Simulation summary

## a shorted capacitor of wurtzite AlN (0001) between Al(111) electrodes, 8 cation planes thick, fcc Al strained to fit the film, abrupt single-domain model, polarized from bottom to top, with one N moved from the film's outermost layer into the electrode at the top interface, one per 58 Å², neutral cell, planes counted from the interface that the polarization points away from
r²SCAN+rVV10 results
remark: not checked against measurements; an electrode reconstructed
local band energy relative to EF in cation plane 7, with the defect minus without: -0.21 eV
local band energy relative to EF in cation plane 8, with the defect minus without: -0.23 eV

## a shorted capacitor of polar (Pca21) Hf0.5Zr0.5O2 (001) between Ti-ended TiN(111) electrodes, 8 cation planes thick, ordered alloy, rock-salt TiN strained to fit the film, abrupt single-domain model, polarization counted from cubic fluorite, polarized from bottom to top, with one O vacancy between cation planes 3 and 4 from the bottom, on a site that is threefold in the bulk, one per 79 Å², neutral cell, planes counted from the interface that the polarization points away from
r²SCAN+rVV10 results
remark: not checked against measurements; the film became distorted at an interface
local band energy relative to EF in cation plane 7, with the defect minus without: 0.00 eV
local band energy relative to EF in cation plane 8, with the defect minus without: 0.00 eV

## ferroelectric Pca2_1 Hf0.5Zr0.5O2(001) film sandwiched between Rh(110) electrodes under short-circuit conditions, 8 cation planes thick, ordered alloy, fcc Rh strained to fit the film, abrupt single-domain model, polarization counted from cubic fluorite, polarized from bottom to top, with one O moved from the film's outermost layer into the electrode at the bottom interface, one per 79 Å², neutral cell, planes counted from the interface that the polarization points away from
r²SCAN+rVV10 results
remark: not checked against measurements; the moved atom left the layer that it was put in
local band energy relative to EF in cation plane 7, with the defect minus without: -0.03 eV
local band energy relative to EF in cation plane 8, with the defect minus without: -0.01 eV

## ferroelectric Pca2_1 Hf0.5Zr0.5O2(001) film sandwiched between Mo(110) electrodes under short-circuit conditions, 8 cation planes thick, ordered alloy, bcc Mo strained to fit the film, abrupt single-domain model, polarization counted from cubic fluorite, polarized from bottom to top, with one O moved from the film's outermost layer into the electrode at the bottom interface, one per 79 Å², neutral cell, planes counted from the interface that the polarization points away from
r²SCAN+rVV10 results
remark: not checked against measurements; the moved atom left the layer that it was put in
local band energy relative to EF in cation plane 7, with the defect minus without: 0.00 eV
local band energy relative to EF in cation plane 8, with the defect minus without: 0.00 eV

## polar Pca2_1 Hf0.5Zr0.5O2(001) slab between the O faces of two IrO2(100) electrodes shorted together, 8 cation planes thick, ordered alloy, rutile IrO2 strained to fit the film, abrupt single-domain model, polarization counted from cubic fluorite, polarized from bottom to top, with one O vacancy in the outermost layer at the top interface, one per 79 Å², neutral cell, planes counted from the interface that the polarization points away from
r²SCAN+rVV10 results
remark: not checked against measurements; the film became distorted at an interface
local band energy relative to EF in cation plane 7, with the defect minus without: -0.11 eV
local band energy relative to EF in cation plane 8, with the defect minus without: -0.14 eV

## slab of Pca2_1 Hf0.5Zr0.5O2(001) in contact on both sides with the Co face of short-circuited CoSi2(001) electrodes, 8 cation planes thick, ordered alloy, fluorite-type CoSi2 strained to fit the film, abrupt single-domain model, polarization counted from cubic fluorite, polarized from bottom to top, with one O vacancy in the outermost layer at the bottom interface, one per 53 Å², neutral cell, planes counted from the interface that the polarization points away from
r²SCAN+rVV10 results
remark: not checked against measurements; the electrode is strained by up to 5.1%
local band energy relative to EF in cation plane 7, with the defect minus without: -0.01 eV
local band energy relative to EF in cation plane 8, with the defect minus without: 0.00 eV